Simulation summary

Ni-Ru compound NiRu (space group Pm-3m, cubic), lattice parameters set to NiFe values
functional: LDA
electronic DOS in a window of about ±0.2 eV centered on the Fermi energy: 0.932 states/eV per atom
mean Fermi velocity ⟨vF⟩: 4.948 10⁵ m/s
maximum site-projected spin moment: 0.000 μB

BiCo2O6Sb (space group R-3, rhombohedral), non-spin-polarized
functional: r2SCAN
electronic DOS in a window of about ±0.2 eV centered on the Fermi energy: 0.598 states/eV per atom
energy relative to the ferromagnetically initialized state: 650.8 meV per Co atom

Ti2ZrSe2Te4 (space group P3m1), -1.6% biaxial strain in the (0001) plane
functional: MS-B86bl
electronic DOS in a window of about ±0.2 eV centered on the Fermi energy: 0.533 states/eV per atom

WInOBr4 (space group C2/m), -4.5% biaxial strain in the (100) plane
functional: optB88-vdW
electronic DOS in a window of about ±0.2 eV centered on the Fermi energy: 0.783 states/eV per atom